SnGeTe2 in R3m
functional: r²SCAN+rVV10
hole mass in the heaviest direction: 0.28 mₑ
holes' distance to the next band at their edge: 0.81 eV
electrons' least distance to the next band, among the states near their edge: 0.06 eV
holes' least distance to the next band, among the states near their edge: 0.69 eV
mean mass of the heavier carrier: 0.20 mₑ

MnSe in P63/mmc
functional: r²SCAN+rVV10
hole mass in the heaviest direction: 0.64 mₑ
holes' distance to the next band at their edge: 0.00 eV
electrons' least distance to the next band, among the states near their edge: 0.14 eV
holes' least distance to the next band, among the states near their edge: 0.00 eV

ilmenite-type ZnGeO3 in R-3
functional: DFT-r2SCAN
hole mass in the heaviest direction: 4.60 mₑ
holes' distance to the next band at their edge: 0.33 eV
least vertical distance from the electrons' band to the next, near its edge: 3.65 eV
holes' least distance to the next band, among the states near their edge: 0.00 eV

rubidium hexaiodotellurate in #225
functional: r²SCAN+rVV10
hole mass in the heaviest direction: 1.20 mₑ
holes' distance to the next band at their edge: 0.00 eV
electrons' least distance to the next band, among the states near their edge: 1.36 eV
holes' least distance to the next band, among the states near their edge: 0.00 eV
distance from the electrons' edge to the other spin's: 0.00 eV
distance from the holes' edge to the other spin's: 0.00 eV

potassium manganese gold phosphide KMn₂AuP₂ in #107
functional: r²SCAN+rVV10
hole mass in the heaviest direction: 1.17 mₑ
holes' distance to the next band at their edge: 0.08 eV
electrons' least distance to the next band, among the states near their edge: 1.17 eV
holes' least distance to the next band, among the states near their edge: 0.01 eV

LiBiTe2 in P-3m1
functional: DFT-r2SCAN
hole mass in the heaviest direction: 0.58 mₑ
holes' distance to the next band at their edge: 0.46 eV
electrons' least distance to the next band, among the states near their edge: 0.41 eV
holes' least distance to the next band, among the states near their edge: 0.33 eV
complexity factor of the electrons in r2SCAN: 1.4

CuHgSI in #33
functional: r²SCAN+rVV10
hole mass in the heaviest direction: 3.05 mₑ
holes' distance to the next band at their edge: 0.08 eV
electrons' least distance to the next band, among the states near their edge: 0.89 eV
holes' least distance to the next band, among the states near their edge: 0.01 eV

CaZrGeO5 in P-1
functional: DFT-r2SCAN
hole mass in the heaviest direction: 17.35 mₑ
holes' distance to the next band at their edge: 0.21 eV
electrons' least distance to the next band, among the states near their edge: 0.67 eV
holes' least distance to the next band, among the states near their edge: 0.03 eV

TlSeH in #36
functional: DFT-r2SCAN
hole mass in the heaviest direction: 2.74 mₑ
holes' distance to the next band at their edge: 0.15 eV
electrons' least distance to the next band, among the states near their edge: 0.09 eV
holes' least distance to the next band, among the states near their edge: 0.02 eV
distance from the electrons' edge to the other spin's: 0.00 eV
distance from the holes' edge to the other spin's: 0.00 eV

thallium triiodide in #62
functional: r²SCAN+rVV10
hole mass in the heaviest direction: 2.57 mₑ
holes' distance to the next band at their edge: 0.02 eV
electrons' least distance to the next band, among the states near their edge: 0.00 eV
holes' least distance to the next band, among the states near their edge: 0.00 eV

tin(II) iodide in #62
functional: r²SCAN+rVV10
hole mass in the heaviest direction: 1.812 mₑ
holes' distance to the next band at their edge: 0.24 eV
limited density-of-states mass of the electrons: 1.26 mₑ

InSbSi₂Te₆ in #146
functional: r²SCAN+rVV10
hole mass in the heaviest direction: 1.27 mₑ
holes' distance to the next band at their edge: 0.66 eV
electrons' least distance to the next band, among the states near their edge: 0.99 eV
holes' least distance to the next band, among the states near their edge: 0.37 eV
complexity factor of the electrons: 6.0

Ra2BiNbO6 in R-3
functional: DFT-r2SCAN
hole mass in the heaviest direction: 0.40 mₑ
holes' distance to the next band at their edge: 1.74 eV
electrons' least distance to the next band, among the states near their edge: 0.10 eV
holes' least distance to the next band, among the states near their edge: 1.55 eV

beta-BiI in C2/m
functional: DFT-r2SCAN
hole mass in the heaviest direction: 13.69 mₑ
holes' distance to the next band at their edge: 0.56 eV
electrons' least distance to the next band, among the states near their edge: 0.34 eV
holes' least distance to the next band, among the states near their edge: 0.41 eV
limited density-of-states mass of the electrons in r2SCAN: 0.35 mₑ

magnesium gallium selenide Mg₃Ga₄Se₉ in #164
functional: r²SCAN+rVV10
remark: or more
hole mass in the heaviest direction: 50 mₑ

silver magnesium aluminum chloride AgMgAlCl₆ in #149
functional: r²SCAN+rVV10
hole mass in the heaviest direction: 3.28 mₑ
density-of-states mass of the holes: 10.63 mₑ
holes' distance to the next band at their edge: 0.00 eV
holes' least distance to the next band, among the states near their edge: 0.00 eV

mercury indium selenide in #7
functional: r²SCAN+rVV10
hole mass in the heaviest direction: 1.42 mₑ
holes' distance to the next band at their edge: 0.04 eV
electrons' least distance to the next band, among the states near their edge: 0.84 eV
holes' least distance to the next band, among the states near their edge: 0.00 eV
mean mass of the heavier carrier: 1.24 mₑ

potassium hydrosulfide in #160
functional: r²SCAN+rVV10
hole mass in the heaviest direction: 1.85 mₑ
holes' distance to the next band at their edge: 0.00 eV
least vertical distance from the electrons' band to the next, near its edge: 2.30 eV
holes' least distance to the next band, among the states near their edge: 0.00 eV
distance from the electrons' edge to the other spin's: 0.00 eV
distance from the holes' edge to the other spin's: 0.00 eV

CaMn2Sb2 in P-3m1
functional: r²SCAN+rVV10
hole mass in the heaviest direction: 1.16 mₑ
holes' distance to the next band at their edge: 0.00 eV
electrons' least distance to the next band, among the states near their edge: 0.65 eV
holes' least distance to the next band, among the states near their edge: 0.00 eV

Ga₂SiO₅ in #2
functional: DFT-r2SCAN
hole mass in the heaviest direction: 5.62 mₑ
holes' distance to the next band at their edge: 0.28 eV
electrons' least distance to the next band, among the states near their edge: 1.78 eV
holes' least distance to the next band, among the states near their edge: 0.02 eV
distance from the electrons' edge to the other spin's: 0.00 eV
distance from the holes' edge to the other spin's: 0.00 eV

K₂ZnSbCl in #194
functional: a calculation of effective masses (r²SCAN on HSE06's structure, without spin-orbit coupling)
remark: or more
hole mass in the heaviest direction: 50 mₑ

indium aluminum phosphide InAl₃P₄ in #160
functional: r²SCAN+rVV10
hole mass in the heaviest direction: 22.5 mₑ
holes' distance to the next band at their edge: 0.00 eV
electrons' least distance to the next band, among the states near their edge: 0.63 eV
holes' least distance to the next band, among the states near their edge: 0.00 eV

Cu₃GaTe₂I₂ in #115
functional: r²SCAN+rVV10
hole mass in the heaviest direction: 0.72 mₑ
holes' distance to the next band at their edge: 0.00 eV
electrons' least distance to the next band, among the states near their edge: 0.94 eV
holes' least distance to the next band, among the states near their edge: 0.00 eV

α-germanium selenide in #62
functional: DFT-r2SCAN
hole mass in the heaviest direction: 0.88 mₑ
holes' distance to the next band at their edge: 0.50 eV
electrons' least distance to the next band, among the states near their edge: 1.40 eV
holes' least distance to the next band, among the states near their edge: 0.18 eV
mean electron mass within the layers in r2SCAN: 1.54 mₑ